Relaxed structures from a DFT study of La at the Σ9 (221)[1-10] symmetric tilt grain boundary in bcc Mo

They can include metastable forms and reference structures, such as a clean host or a free molecule. Learned potentials proposed many of the starting structures, and made any amorphous part.

A slab (LaMo143), relaxed in r2SCAN with the first 21 atoms held:
144
Lattice="6.6838 6.6838 0 -6.6838 6.6838 0 0 0 37.46" pbc="T T F"
Mo -2.228 5.254 17.166
Mo 2.228 5.254 17.166
Mo 0 11.938 17.166
Mo -4.456 6.879 17.912
Mo 0 6.879 17.912
Mo 4.456 6.879 17.912
Mo 0 1.674 18.195
Mo -2.228 8.359 18.195
Mo 2.228 8.358 18.195
Mo 0 4.345 19.529
Mo -2.228 5.859 19.489
Mo 2.228 5.86 19.489
Mo -2.228 11.029 19.529
Mo 2.228 11.029 19.529
Mo 0 12.543 19.489
Mo -2.228 2.831 19.951
Mo 2.228 2.831 19.951
Mo 0 9.515 19.951
Mo 0 1.417 20.765
Mo -2.228 8.102 20.765
Mo 2.228 8.101 20.765
Mo 0 0.929 6.494
Mo -2.228 7.613 6.494
Mo 2.228 7.613 6.494
Mo -2.228 2.35 6.952
Mo 2.228 2.35 6.952
Mo 0 9.034 6.952
Mo 0 3.865 7.424
Mo -2.228 10.549 7.424
Mo 2.228 10.549 7.424
Mo -2.228 5.331 7.859
Mo 2.228 5.331 7.859
Mo 0 12.015 7.859
Mo -4.456 6.792 8.299
Mo 0 6.792 8.299
Mo 4.456 6.792 8.299
Mo 0 1.588 8.868
Mo -2.228 8.272 8.868
Mo 2.228 8.272 8.868
Mo -2.228 3.066 9.406
Mo 2.228 3.066 9.406
Mo 0 9.75 9.406
Mo -4.456 4.557 9.911
Mo 0 4.557 9.911
Mo 4.456 4.557 9.911
Mo -2.228 6.05 10.45
Mo 2.228 6.05 10.45
Mo 0 12.734 10.45
Mo -4.456 7.539 10.977
Mo 0 7.539 10.977
Mo 4.456 7.539 10.977
Mo 0 2.344 11.538
Mo -2.228 9.028 11.538
Mo 2.228 9.028 11.538
Mo -2.228 3.833 12.051
Mo 2.228 3.833 12.051
Mo 0 10.517 12.051
Mo -4.456 5.326 12.56
Mo 0 5.326 12.56
Mo 4.456 5.326 12.559
Mo 0 0.123 13.098
Mo -2.228 6.807 13.098
Mo 2.228 6.807 13.098
Mo -4.456 8.284 13.627
Mo 0 8.284 13.627
Mo 4.456 8.284 13.627
Mo 0 3.094 14.129
Mo -2.228 9.778 14.129
Mo 2.228 9.778 14.129
Mo -2.228 4.568 14.645
Mo 2.228 4.568 14.645
Mo 0 11.252 14.645
Mo -4.456 6.059 15.197
Mo 0 6.059 15.197
Mo 4.456 6.059 15.197
Mo 0 0.859 15.713
Mo -2.228 7.542 15.712
Mo 2.228 7.542 15.712
Mo -2.228 2.339 16.265
Mo 2.228 2.339 16.265
Mo 0 9.022 16.264
Mo 0 3.828 16.748
Mo -2.228 10.511 16.748
Mo 2.228 10.511 16.748
Mo -4.453 6.592 21.262
Mo 0 6.594 21.265
Mo 4.454 6.592 21.262
Mo -2.232 5.028 21.814
Mo 2.232 5.028 21.814
Mo 0 11.712 21.814
Mo 0 3.581 22.228
Mo -2.225 10.261 22.228
Mo 2.225 10.261 22.228
Mo -4.459 8.781 22.796
Mo 0 8.78 22.796
Mo 4.459 8.781 22.796
Mo 0 0.633 23.338
Mo -2.228 7.316 23.348
Mo 2.228 7.316 23.348
Mo 0 5.808 23.842
Mo -4.462 5.816 23.857
Mo 4.462 5.816 23.857
Mo -2.231 4.327 24.36
Mo 2.231 4.327 24.36
Mo 0 11.014 24.372
Mo 0 2.839 24.91
Mo -2.232 9.536 24.893
Mo 2.232 9.536 24.893
Mo -4.462 8.04 25.415
Mo 4.462 8.04 25.415
Mo 0 8.051 25.417
Mo -2.222 6.556 25.928
Mo 2.222 6.556 25.928
Mo 0 13.232 25.972
Mo -4.453 5.06 26.491
Mo 0 5.057 26.476
Mo 4.453 5.06 26.491
Mo -2.227 3.575 27.014
Mo 2.227 3.575 27.014
Mo 0 10.264 26.99
Mo -2.252 8.766 27.534
Mo 2.252 8.766 27.534
Mo 0 2.086 27.561
Mo -4.451 7.281 28.057
Mo 0 7.283 28.059
Mo 4.451 7.281 28.057
Mo -2.22 5.799 28.583
Mo 2.22 5.799 28.583
Mo 0 12.484 28.63
Mo 0 4.311 29.152
Mo -2.189 11.023 29.156
Mo 2.189 11.023 29.156
Mo 0 9.478 29.54
Mo -2.227 2.883 29.606
Mo 2.227 2.883 29.606
Mo 0 1.313 30.07
Mo -2.256 8.091 30.055
Mo 2.255 8.091 30.055
Mo -4.374 6.622 30.505
Mo 0 6.564 30.503
Mo 4.374 6.622 30.505
Mo -2.249 5.144 30.957
Mo 2.249 5.144 30.957
La 0 11.432 31.729

A slab (LaMo143), relaxed in r2SCAN with the first 21 atoms held:
144
Lattice="6.6838 6.6838 0 -6.6838 6.6838 0 0 0 37.46" pbc="T T F"
Mo -2.228 5.254 17.166
Mo 2.228 5.254 17.166
Mo 0 11.938 17.166
Mo -4.456 6.879 17.912
Mo 0 6.879 17.912
Mo 4.456 6.879 17.912
Mo 0 1.674 18.195
Mo -2.228 8.359 18.195
Mo 2.228 8.358 18.195
Mo 0 4.345 19.529
Mo -2.228 5.859 19.489
Mo 2.228 5.86 19.489
Mo -2.228 11.029 19.529
Mo 2.228 11.029 19.529
Mo 0 12.543 19.489
Mo -2.228 2.831 19.951
Mo 2.228 2.831 19.951
Mo 0 9.515 19.951
Mo 0 1.417 20.765
Mo -2.228 8.102 20.765
Mo 2.228 8.101 20.765
La 2.228 10.763 6.447
Mo 0.015 0.903 6.499
Mo 2.228 7.535 6.504
Mo -2.244 7.587 6.499
Mo -2.131 2.246 6.922
Mo -0.097 8.93 6.922
Mo 2.228 2.328 6.973
Mo 0.006 3.851 7.411
Mo -2.234 10.535 7.411
Mo 2.228 5.317 7.862
Mo -2.142 5.377 7.899
Mo -0.086 12.061 7.899
Mo -0.017 6.774 8.319
Mo 4.473 6.774 8.32
Mo -4.456 6.779 8.389
Mo 2.228 8.283 8.84
Mo 0.01 1.599 8.897
Mo -2.238 8.283 8.897
Mo -2.262 3.069 9.376
Mo 2.228 3.079 9.426
Mo 0.034 9.753 9.376
Mo 0.017 4.548 9.931
Mo 4.439 4.548 9.931
Mo -4.456 4.562 9.901
Mo 2.228 6.064 10.446
Mo -2.22 6.046 10.472
Mo -0.008 12.73 10.472
Mo -4.456 7.544 10.989
Mo 0 7.549 10.981
Mo 4.456 7.548 10.98
Mo -0.01 2.349 11.536
Mo -2.218 9.033 11.536
Mo 2.228 9.034 11.525
Mo -2.227 3.833 12.042
Mo -0.001 10.517 12.042
Mo 2.228 3.825 12.064
Mo -4.456 5.316 12.546
Mo 0.009 5.325 12.563
Mo 4.447 5.325 12.563
Mo 0.001 0.121 13.099
Mo -2.229 6.805 13.099
Mo 2.228 6.812 13.095
Mo -4.456 8.282 13.626
Mo 0.003 8.285 13.627
Mo 4.453 8.285 13.627
Mo -0.005 3.095 14.134
Mo -2.223 9.779 14.134
Mo 2.228 9.781 14.123
Mo -2.232 4.57 14.64
Mo 0.004 11.254 14.64
Mo 2.228 4.568 14.651
Mo -4.456 6.063 15.207
Mo 0.001 6.062 15.199
Mo 4.455 6.062 15.199
Mo -0.001 0.859 15.713
Mo -2.227 7.543 15.713
Mo 2.228 7.544 15.711
Mo -2.229 2.341 16.269
Mo 2.228 2.341 16.27
Mo 0.001 9.024 16.268
Mo -0.003 3.828 16.749
Mo -2.225 10.512 16.749
Mo 2.228 10.512 16.748
Mo -4.456 6.591 21.269
Mo 0 6.59 21.27
Mo 4.456 6.59 21.27
Mo -2.228 5.025 21.812
Mo 2.228 5.025 21.813
Mo 0 11.709 21.813
Mo 0 3.573 22.231
Mo -2.228 10.258 22.231
Mo 2.228 10.258 22.231
Mo -4.456 8.777 22.796
Mo 0 8.778 22.796
Mo 4.456 8.778 22.796
Mo 0 0.629 23.349
Mo -2.228 7.313 23.349
Mo 2.228 7.313 23.349
Mo -4.456 5.81 23.847
Mo -0.001 5.81 23.847
Mo 4.456 5.81 23.847
Mo -2.228 4.325 24.363
Mo 2.228 4.325 24.363
Mo -0.001 11.009 24.363
Mo 0 2.848 24.899
Mo -2.229 9.532 24.899
Mo 2.228 9.532 24.899
Mo -4.456 8.041 25.413
Mo -0.001 8.041 25.414
Mo 4.455 8.041 25.414
Mo -2.229 6.549 25.931
Mo 2.227 6.549 25.931
Mo -0.001 13.232 25.931
Mo -4.457 5.06 26.486
Mo -0.001 5.06 26.486
Mo 4.455 5.06 26.486
Mo -2.229 3.569 27.018
Mo 2.227 3.569 27.018
Mo -0.001 10.253 27.018
Mo -0.001 2.081 27.55
Mo -2.229 8.764 27.55
Mo 2.227 8.764 27.551
Mo -4.457 7.27 28.061
Mo -0.001 7.27 28.061
Mo 4.455 7.27 28.061
Mo -2.229 5.794 28.596
Mo 2.227 5.794 28.596
Mo -0.001 12.478 28.596
Mo -0.001 4.312 29.167
Mo -2.229 10.996 29.167
Mo 2.227 10.996 29.167
Mo -2.229 2.855 29.606
Mo 2.227 2.855 29.606
Mo -0.001 9.539 29.606
Mo -0.001 1.388 30.042
Mo -2.229 8.071 30.042
Mo 2.227 8.071 30.042
Mo -4.457 6.56 30.512
Mo -0.001 6.56 30.512
Mo 4.455 6.56 30.512
Mo -2.229 5.133 30.969
Mo 2.227 5.133 30.969
Mo -0.001 11.817 30.969
